DFT results

We ran r²SCAN on HSE06 geometries on a Fe atom occupying an In lattice site in bixbyite In2O3 (space group Ia-3, No. 206) (charge +1, spin 2, on the In site with 6 O at a mean 2.19 Å, about C2 symmetry, nucleus: In with 6 O at 2.17 to 2.21 Å, 3.36 Å from the atom with the most spin, mean of 2 alike) (remark: the isotropic part lacks core polarization) and found that its indium-115 isotropic HFC constant is 3.56 MHz and its anisotropic ¹¹⁵In hyperfine interaction constant b (A∥ = a + 2b) is 0.58 MHz.
When a N–vacancy defect pair (N_O–V_Zn) in monoclinic Ga1 In1 O4 Zn1 (space group P2/m, No. 10) (Ga and Zn ordered in rows, charge -2, spin 1/2, on the O site with 2 Ga and 2 Zn at a mean 2.03 Å, about Cs symmetry, nucleus: In with 6 O at 2.14 to 2.23 Å, 3.1 Å from the atom with the most spin) is calculated with PBEsol on HSE06 geometries (remark: the isotropic part lacks core polarization), the indium-115 isotropic HFC constant is -34.4 MHz and the anisotropic ¹¹⁵In hyperfine interaction constant b (A∥ = a + 2b) is 0.34 MHz.